Simulation summary

Calculations on ZnPb3Se2Te2 [Pmm2] (on the lattice of Hg3ZnSe2Te2) with MS-B86bl yield a density of states within about 0.2 eV of the Fermi level of 0.394 states/eV per atom. With PBEsol, we obtain for SrHfTeO6 [P312] a shear modulus (Hill average) of 44.22 GPa, a Young's modulus (Hill average) of 114.8 GPa, an elastic constant C11 of 217.8 GPa, an elastic constant C12 of 109.8 GPa and an elastic constant C13 of 52.02 GPa. Calculations on C3H9IGe [P21/m] with rVV10 yield a mean distance from the Ge site to its 3 nearest neighbours of 1.967 Å. Calculations on Ag3Na2FrSb2 [R-3m] with PET-MAD-S 1.6 (machine-learned potential) yield a lowest optical phonon at the zone centre (negative if imaginary) of 44.61 cm⁻¹. With MS2, we obtain for AlTa [Pm-3m] (remark: doubtful) a mean Fermi velocity of 4.698 10⁵ m/s. Calculations on Zn2CdO3 [I-4m2] with r2SCAN yield a volume of 13.3 Å³ per atom. With r2SCAN+rVV10, we obtain for VSeTe [P3m1] a volume of 23.3 Å³ per atom. With HSE06, we obtain for NpF3 [P63/mmc] (remark: doubtful) a density of states within about 0.2 eV of the Fermi level of 1.008 states/eV per atom and a spin polarisation near the Fermi level of 100 %.